DFT results

| crystal | symmetry | system | functional | remark | top zone-centre optical mode [cm⁻¹] |
|---|---|---|---|---|---|
| fluorite-type LaH2 | Fm-3m | +2% biaxial strain in the (001) plane | DFT-r2SCAN | without LO-TO splitting | 945 |